First-principles data

Task: estimate the PBE+D3(BJ) result for a sheet of monoclinic MoS$_{3}$SeW (Cm) (1L).
Answer: hole mass (harmonic mean over directions) 0.528 m_e

Task: estimate the rev-vdW-DF2 result for a sheet of BN (P-6m2) (2 layers).
Answer: hole mass (harmonic mean over directions) 1.311 m_e

Task: estimate the PBE+D3(BJ) result for Bi4I3Br (Cm).
Answer: hole mass (harmonic mean over directions) 0.508 m_e, highest zone-centre vibration of the computed cell 134.3 cm⁻¹ and energy of mixing from BiI and BiBr in the C2/m structure 3.631 meV/atom

Q: What does GGA-PBEsol give for rhombohedral HfO$_{6}$Pb$_{2}$Zr (R3m)?
A: The hole mass (harmonic mean over directions) is 0.860 m_e.

Q: What does optB88-vdW give for WMo3SeS5Te2 (Pm) (remark: doubtful: the gap is so narrow that the bands may be inverted)?
A: The hole mass (harmonic mean over directions) is 2.767 m_e.

Q: What does BLYP give for cubic Li$_{3}$S$_{4}$V (P-43m)?
A: The hole mass (harmonic mean over directions) is 2.055 m_e.

Q: What does r²SCAN give for CaZnCd2O4 (P-42m)?
A: The hole mass (harmonic mean over directions) is 2.308 m_e and the energy of mixing from ZnCd3O4 and Ca3ZnO4 in the P-43m structure is -18.19 meV/atom.

Q: What does rev-vdW-DF2 give for a sheet of monoclinic MoSeTe (C2/m) (2L)?
A: The hole mass (harmonic mean over directions) is 2.718 m_e.

Task: estimate the r²SCAN result for monoclinic Ge$_{2}$SeTe (Cm) (remark: doubtful).
Answer: hole mass (harmonic mean over directions) 0.223 m_e

Task: estimate the r²SCAN result for a sheet of rhombohedral OTl$_{2}$ (R-3m) (4L).
Answer: hole mass (harmonic mean over directions) 0.272 m_e

Task: estimate the GLLB-SC result for Hf2ZrTiO8 (C222) (remark: doubtful).
Answer: hole mass (harmonic mean over directions) 3.055 m_e

Task: estimate the r²SCAN result for Sc3InGa2N6 (P2/m).
Answer: hole mass (harmonic mean over directions) 0.601 m_e

Q: What does r²SCAN+D3(BJ) give for a nanosheet of CdTeMoO6 (#113) (number of layers: 1)?
A: The hole mass (harmonic mean over directions) is 3.537 m_e.

Q: What does GGA-PBE give for Ta3NbN4 (C2)?
A: The hole mass (harmonic mean over directions) is 0.176 m_e, the shear modulus (Hill average) is 247.4 GPa, the Young's modulus (Hill average) is 593.8 GPa, the highest zone-centre vibration of the computed cell is 583.8 cm⁻¹, the energy of mixing from NbN and TaN in the I41md structure is -2.887 meV/atom and the Poisson's ratio (Hill average) is 0.200.

Task: estimate the revPBE result for tetragonal CdGaInSe$_{4}$ (I-4).
Answer: hole mass (harmonic mean over directions) 0.340 m_e, shear modulus (Hill average) 15.22 GPa, Young's modulus (Hill average) 38.51 GPa, elastic constant C11 39.06 GPa, elastic constant C12 21.94 GPa and elastic constant C13 20.62 GPa

Task: estimate the GGA-PBE result for cubic Na$_{2}$NbO$_{6}$Sb (Fm-3m) (remark: doubtful).
Answer: hole mass (harmonic mean over directions) 1.516 m_e